Calculated properties

Formula, Space group, Method, Mean atomic volume [Å³ per atom]
KSnIO₆, "P312, no. 149", HSE06, 16.2
CdZn₂Se₃, "Cc, no. 9", r²SCAN, 24.6